SiF3CH3* → CH3* + SiF3* on Ru(0001) by r2SCAN+rVV10//rev-vdW-DF2 (remark: not checked against measurements) → reaction energy (each species adsorbed separately) -1.03 eV
amorphous HfO2 surface with an OH density of 6.7 nm⁻², reaction O-H* + Hf(NMe2)4 → O-Hf(NMe2)3* + HNMe2 (Hf(NMe2)4 = tetrakis(dimethylamido)hafnium) at a full inhibitor layer of butanethiol (bound by BuSH + OH* → C4H9S* + H2O; 3.3 per nm²), less one molecule per cell,, 1.19 nm² supercell by rev-vdW-DF2//r2SCAN+rVV10 (remark: not checked against measurements; one patch of a glass that a learned potential made) → reaction energy (from the separated reactants to the adsorbed products) -1.59 eV
W(110) surface reaction step WO2Cl2(s) + AlH3(s) → AlH3Cl(s) + WO2Cl(s), with (s) denoting an adsorbed surface species by r2SCAN+rVV10//rev-vdW-DF2 (remark: this method puts whole depositions too far uphill; a pose with a barely broken bond is lower) → reaction energy (each species adsorbed separately) -0.75 eV
the reaction MoOCl3* → MoOCl2* + Cl* on Mo/N-terminated β-Mo2N(001) by optB88-vdW//rev-vdW-DF2 (remark: this method puts whole depositions too far uphill) → reaction energy (each species adsorbed separately) 0.17 eV
reaction Rh(CH2CHCHCH2)(Cp)* → Rh(Cp)* + CH2CHCHCH2* on Rh(111) by rev-vdW-DF2 (remark: this method puts whole depositions too far uphill) → reaction energy (each species adsorbed separately) -0.54 eV
surface reaction Mo((CH3)3CN)2(ads) → Mo((CH3)3CN)(ads) + (CH3)3CN(ads) on Mo(321) by rev-vdW-DF2 (remark: this method puts whole depositions too far uphill) → reaction energy (each species adsorbed separately) -0.02 eV
the reaction Al(iPr-amd)Cl* → AlCl* + iPr-amd* on Al/Co-terminated CoAl(110), iPr-amd: N,N'-diisopropylacetamidinate by RPBE//rev-vdW-DF2 (remark: this method puts whole depositions too far uphill; the program warned about an electronic state) → reaction energy (each species adsorbed separately) 1.14 eV
a-GeO2, reaction Ge-O + H2 → Ge-H + H-O of one molecule with one Ge-O bond, for one representative 1.76 Å Ge–O bond, attacked Ge coordinated by 4 O, leaving O by 2 Ge, Ge–O–Ge angle 126° by r2SCAN on r2SCAN+rVV10 geometries (remark: the same calculation in r2SCAN+rVV10 missed its lab check on reaction energies; a learned potential made the glass; reducing the cations instead may be far more favourable) → reaction energy (from the free gas and the empty glass, negative if favourable) 0.55 eV
*Si3H8 → *SiH3SiHSiH3 + *H on TaSi2(10-12) (Si-terminated) by RPBE//rev-vdW-DF2 (remark: not checked against measurements; an adsorbate has partly split) → reaction energy (each species adsorbed separately) -0.53 eV
amorphous SiO2 surface with an OH density of 4.1 nm⁻², reaction [C2H3O2]* + AlMe3 → Me* + [C2H3O2]AlMe2 (AlMe3 = trimethylaluminium) at a full inhibitor layer of acetic acid (bound by AcOH + OH* → C2H3O2* + H2O; 3.4 per nm²), less one molecule per cell,, 1.45 nm² supercell by rev-vdW-DF2//r2SCAN+rVV10 (remark: not checked against measurements; one patch of a glass that a learned potential made; the slab has a lower form) → reaction energy (from the separated reactants to the adsorbed products) -1.51 eV, reaction energy (from the separated reactants to the separated products) -1.09 eV
dissociation of adsorbed SiH2OCH(CH3)2 into adsorbed CH3CH(CH3)O and SiH2 on the Si-terminated C54 TiSi2(111) surface by rev-vdW-DF2 (remark: not checked against measurements) → reaction energy (each species adsorbed separately) 0.18 eV
amorphous Si3N4 with NH2 and NH surface densities of 4.3 and 4.3 nm⁻², etch step (*N)2SiF2 + HF(g) + NH3(g) → (*N)SiF3 + *NH + NH3(g) (HF breaking the Si-N back bond, with NH3 as the proton's relay; once the site has reacted with 1 HF), reacting Si: initial d(Si-F) = 1.59, 1.61 Å, d(Si-N) = 1.73, 1.75 Å, 1.75 Å bond broken, 1.16 nm² supercell by HSE06-D3(BJ)//r2SCAN+rVV10 (remark: not checked against measurements; its edge-sharing tetrahedra may be unusually reactive; one patch of a glass that a learned potential made; one site of one small amorphous model; the surface is metastable, as it has a lower form) → reaction energy (from the separated reactants to the separated products) -1.29 eV, reaction energy (from the separated reactants to the adsorbed products, before desorption) -1.72 eV, desorption energy of the gaseous product 0.44 eV
H-elimination step cyclo[C(CHC)CCHCHCH]* → cyclo[C(CHC)CCCHCH]* + H* on an Ir(111) slab by optB88-vdW//rev-vdW-DF2 (remark: not checked against measurements) → reaction energy (each species adsorbed separately) 0.32 eV
clean cobalt (0001) surface, reaction [C4H9S]* + HfCl4 → Cl* + [C4H9S]HfCl3 at a full inhibitor layer of butanethiol (bound by BuSH → C4H9S* + ½ H2; 6.1 per nm²), 1.47 nm² supercell by r2SCAN+rVV10 (remark: not checked against measurements; the separated products may be too high) → reaction energy (from the separated reactants to the separated products) 0.98 eV
amorphous Al2O3 surface with an OH density of 7.2 nm⁻², reaction Mo(NMe2)4 → Mo(NMe2)3* + NMe2* (with one of the surface's OH pulled off it and onto the Mo in the product's settled form, so that the unit has no bond to the surface; Mo(NMe2)4 = tetrakis(dimethylamido)molybdenum), 1.11 nm² supercell by HSE06-D3(BJ)//r2SCAN+rVV10 (remark: not checked against measurements; a product has no bond to the surface, and might desorb; one patch of a glass that a learned potential made; other bonds change too; the slab has a lower form) → reaction energy (from the separated reactants to the adsorbed products, with the surface annealed) -0.77 eV
CO(ads) → C(ads) + O(ads) on Al3Sc(111) with Al/Sc termination by rev-vdW-DF2 (remark: not checked against measurements; an adsorbed atom has sunk below the surface) → reaction energy (each species adsorbed separately) -2.46 eV
hydrogenated amorphous silicon carbon nitride (SiCN:H) with 39 at.% H (model composition Si36N22C28H54), reaction Si-N + H2 → Si-H + H-N of one molecule with one Si-N bond, site-averaged over 3 representative bonds by rev-vdW-DF2 on r2SCAN+rVV10 geometries (remark: the same calculation in r2SCAN+rVV10 missed its lab check on reaction energies; the glass is a bond-switching model) → reaction energy (from the free gas and the empty glass, negative if favourable) 1.16 eV
the reaction TiI3* → TiI2* + I* on Al-terminated Al3Ti(110) by r2SCAN+rVV10//rev-vdW-DF2 (remark: this method puts whole depositions too far uphill) → reaction energy (each species adsorbed separately) 0.10 eV
bond scission in MoOBr3* yielding MoOBr2* + Br* on hexagonal MoSi2(10-11) terminated by Si atoms by optB88-vdW//rev-vdW-DF2 (remark: this method puts whole depositions too far uphill; the surface itself rearranges) → reaction energy (each species adsorbed separately) -0.88 eV
adsorbate-free Si0.5Ge0.5(001)-(2×1) with its in-plane lattice constrained to that of Si (−2.0%), reaction PH3(g) → PH2* + H* (dissociative adsorption) at the two atoms of one dimer (bare Ge and bare Ge), 2.36 nm² surface cell by HSE06-D3(BJ)//r2SCAN+rVV10 (remark: not checked against measurements; one random arrangement of the alloy) → reaction energy (from the separated reactants to the product) -1.61 eV
hydroxylated m-ZrO2(-111) with 4.5 bridging OH groups per nm², reaction O-H* + ZrCp(NMe2)3 → O-Zr(C5H5)(NMe2)2* + HNMe2 (first ligand exchange), 1.33 nm² surface cell by ωB97M-V//r2SCAN+rVV10 (remark: not checked against measurements) → reaction energy (from the separated reactants to the separated products) -2.47 eV, reaction energy (from the separated reactants to the separated products, at the best site found) -3.09 eV, reaction energy (from the separated reactants to the adsorbed products, before desorption) -2.75 eV, desorption energy of the gaseous product 0.28 eV
*CH3CHCH → *CH3CCH + *H on Al3Ta(110) (Al-terminated) by optB88-vdW//rev-vdW-DF2 (remark: not checked against measurements) → reaction energy (each species adsorbed separately) 0.62 eV
the reaction Ni(CH2CHCH2)(Cp)* + H* → Ni(CH2CHCH2)* + CpH* on Ni/Si-terminated NiSi(010) (axes b < a < c) by RPBE//rev-vdW-DF2 (remark: this method puts whole depositions too far uphill) → reaction energy (each species adsorbed separately) -2.00 eV